clean Cu(111) surface, full inhibitor layer of 1,3-dimethylimidazol-2-ylidene (bound by IMe → C5H7N2* + ½ H2), 1.48 nm² cell, 3.4 molecules per nm² by r²SCAN+rVV10 (remark: this method missed its lab check on layers' densities and losses) => average reaction energy per molecule -1.02 eV, reaction energy for refilling the vacancy left by the most weakly bound molecule -0.71 eV